Computed values

Within scalar-relativistic r2SCAN, a neutral S atom interacting with a neutral Y atom in vacuum (lowest state found, E_int/Vnn, with Vnn the nuclear repulsion energy) (remark: not checked against measurements) is found to have a screening function at an interatomic distance of 1.8 Å of -0.000260 and a screening function at an interatomic distance of 2 Å of -0.00101. Within scalar-relativistic r2SCAN, a neutral F atom interacting with a neutral Te atom in vacuum (lowest state found, E_int/Vnn, with Vnn the nuclear repulsion energy) (remark: not checked against measurements) is found to have a screening function at an interatomic distance of 1.8 Å of -0.000928. a neutral In atom interacting with a neutral Hg atom in vacuum (lowest state found, E_int/Vnn, with Vnn the nuclear repulsion energy) was studied in scalar-relativistic r2SCAN (remark: not checked against measurements), where its screening function at an interatomic distance of 0.4 Å equals 0.0607, its screening function at an interatomic distance of 0.45 Å equals 0.0477, its screening function at an interatomic distance of 0.5 Å equals 0.0383, its screening function at an interatomic distance of 0.6 Å equals 0.0257, its screening function at an interatomic distance of 0.7 Å equals 0.0174 and its screening function at an interatomic distance of 0.8 Å equals 0.0118. an isolated pair of neutral Al and Ga atoms (lowest electronic state found, the interaction energy over the bare nuclei's repulsion) was studied in scalar-relativistic r2SCAN (remark: not checked against measurements), where its screening function at an interatomic distance of 1.1 Å equals 0.00785, its screening function at an interatomic distance of 1.2 Å equals 0.00578, its screening function at an interatomic distance of 1.3 Å equals 0.00425, its screening function at an interatomic distance of 1.4 Å equals 0.00308, its screening function at an interatomic distance of 1.5 Å equals 0.00215 and its screening function at an interatomic distance of 1.6 Å equals 0.00142.